Simulation summary

RbCr2Cl6 (space group #162) by r²SCAN+U+rVV10 => average Bader volume per Rb atom 28.5 Å^3, average Bader volume per Cr atom 10.1 Å^3, average Bader volume per Cl atom 30.2 Å^3
TiIn (space group #123) by DFT-r2SCAN => average Bader volume per Ti atom 14.1 Å^3, average Bader volume per In atom 24.6 Å^3
Sr2NiRuO6 (space group I4/m) by r²SCAN+U => average Bader volume per Sr atom 15.5 Å^3, average Bader volume per Ni atom 8.1 Å^3, average Bader volume per Ru atom 9.1 Å^3, average Bader volume per O atom 12.0 Å^3
Na4Ge2S5 (space group #2) by DFT-r2SCAN => average Bader volume per Na atom 9.7 Å^3, average Bader volume per Ge atom 14.8 Å^3, average Bader volume per S atom 35.1 Å^3
HfPt4Cu3 (space group I4/mmm) by DFT-r2SCAN => average Bader volume per Hf atom 11.3 Å^3, average Bader volume per Pt atom 18.1 Å^3, average Bader volume per Cu atom 10.7 Å^3
NiRh2Pt (space group #119) by DFT-r2SCAN => average Bader volume per Ni atom 10.1 Å^3, average Bader volume per Rh atom 13.8 Å^3, average Bader volume per Pt atom 16.1 Å^3
CaVAs2O7 (space group #14) by r²SCAN+U => average Bader volume per Ca atom 12.7 Å^3, average Bader volume per V atom 8.0 Å^3, average Bader volume per As atom 12.3 Å^3, average Bader volume per O atom 15.4 Å^3
C14H12CuN4O4 (space group C2/c) by r²SCAN+rVV10 => average Bader volume per Cu atom 11.6 Å^3, average Bader volume per C atom 9.6 Å^3, average Bader volume per O atom 16.2 Å^3, average Bader volume per N atom 14.0 Å^3, average Bader volume per H atom 5.5 Å^3
Sr3NiRh2O9 (space group P-3m1) by r²SCAN+U => average Bader volume per Sr atom 15.7 Å^3, average Bader volume per Ni atom 7.9 Å^3, average Bader volume per Rh atom 9.7 Å^3, average Bader volume per O atom 11.9 Å^3
CaRhGe3 (space group I4mm) by DFT-r2SCAN => average Bader volume per Ca atom 14.1 Å^3, average Bader volume per Rh atom 21.8 Å^3, average Bader volume per Ge atom 20.2 Å^3
La2Pd3Ga2 (space group #63) by DFT-r2SCAN => average Bader volume per La atom 21.9 Å^3, average Bader volume per Pd atom 23.7 Å^3, average Bader volume per Ga atom 16.8 Å^3
TiFeCo6 (space group P4/mmm) by DFT-r2SCAN => average Bader volume per Ti atom 8.9 Å^3, average Bader volume per Fe atom 10.5 Å^3, average Bader volume per Co atom 11.9 Å^3
ScHf2Co3 (space group #123) by DFT-r2SCAN => average Bader volume per Sc atom 10.9 Å^3, average Bader volume per Hf atom 13.9 Å^3, average Bader volume per Co atom 18.7 Å^3
CoF2·2H2O (space group #2) by r²SCAN+U+rVV10 => average Bader volume per Co atom 9.1 Å^3, average Bader volume per O atom 15.4 Å^3, average Bader volume per H atom 1.6 Å^3, average Bader volume per F atom 13.4 Å^3
Ba2Cu2CoAmO7 (space group Pmm2) by r²SCAN+U => average Bader volume per Ba atom 22.2 Å^3, average Bader volume per Cu atom 9.7 Å^3, average Bader volume per Co atom 12.4 Å^3, average Bader volume per Am atom 15.7 Å^3, average Bader volume per O atom 12.2 Å^3
NaEuFeH6 (space group F-43m) by DFT-r2SCAN => average Bader volume per Na atom 8.6 Å^3, average Bader volume per Eu atom 18.5 Å^3, average Bader volume per Fe atom 10.8 Å^3, average Bader volume per H atom 8.6 Å^3
BaMgF6 (space group #12) by DFT-r2SCAN => average Bader volume per Ba atom 23.2 Å^3, average Bader volume per Mg atom 4.5 Å^3, average Bader volume per F atom 14.8 Å^3
CoSi64 (space group #215) by DFT-r2SCAN => average Bader volume per Co atom 12.6 Å^3, average Bader volume per Si atom 20.0 Å^3
MnRh6Ir (space group #123) by DFT-r2SCAN => average Bader volume per Mn atom 10.0 Å^3, average Bader volume per Rh atom 14.2 Å^3, average Bader volume per Ir atom 15.2 Å^3
TaPt6Zn (space group #123) by DFT-r2SCAN => average Bader volume per Ta atom 11.4 Å^3, average Bader volume per Pt atom 16.6 Å^3, average Bader volume per Zn atom 10.3 Å^3
C14H14IN3O3S (space group #2) by r²SCAN+rVV10 => average Bader volume per C atom 10.0 Å^3, average Bader volume per H atom 6.3 Å^3, average Bader volume per O atom 18.6 Å^3, average Bader volume per N atom 12.4 Å^3, average Bader volume per S atom 5.8 Å^3, average Bader volume per I atom 40.6 Å^3
Ba3Cu3Ga8 (space group Immm) by DFT-r2SCAN => average Bader volume per Ba atom 27.1 Å^3, average Bader volume per Cu atom 17.8 Å^3, average Bader volume per Ga atom 21.6 Å^3
CsIn2PuCl6 (space group #5) by r²SCAN+U => average Bader volume per Cs atom 39.9 Å^3, average Bader volume per In atom 37.4 Å^3, average Bader volume per Pu atom 20.7 Å^3, average Bader volume per Cl atom 35.2 Å^3
TlFeUSe3 (space group #63) by r²SCAN+rVV10 => average Bader volume per Tl atom 29.7 Å^3, average Bader volume per Fe atom 13.9 Å^3, average Bader volume per U atom 20.7 Å^3, average Bader volume per Se atom 30.9 Å^3